DFT results

formula	symmetry	method	phonon-limited electrical resistivity at room temperature in the lowest-resistivity direction [μΩ-cm]	resistivity anisotropy ρ_max/ρ_min	Ziman resistivity ρ_e-ph at T = 77 K [μΩ-cm]	phonon-limited TCR at room temperature [% per K]	Drude scattering time τ at room temperature [fs]	plasma frequency (PBEsol) [eV]
Li1 Pd1	P-6m2	PBEsol	2.73	3.52	0.54	0.37	34.2	6.32